We ran r2SCAN+rVV10 on an adsorbed tungsten cluster of 3 atoms on clean ZrN(100) (lowest-energy flat-lying configuration) and found that its closest W···W contact within the cluster is 2.44 Å, its d_min to surface N is 2.00 Å, its overall charge state of the cluster from Bader charge analysis is -0.57 e, its ms of the cluster (Hirshfeld, net) is 0.9 μ_B and its cluster adhesion energy referenced to the unrelaxed gas-phase cluster in its supported shape (positive means bound) is 9.97 eV.
When an O atom (bonded to 3 In and 1 Zn; 3.30 Å from the defect) at interstitial H (charge +1; as a hydroxyl; nearest metals Zn at 2.6 Å, In at 2.7 Å, In at 2.7 Å, In at 2.9 Å and Zn at 2.9 Å) in amorphous In-Ga-Zn-O (In:Ga:Zn = 5:1:6) is calculated with DFT-r2SCAN (remark: such values missed their lab check; a learned potential made the glass), the C_Q (e²qQ/h) of ¹⁷O is -2.29 MHz and the electric field gradient asymmetry parameter is 0.70.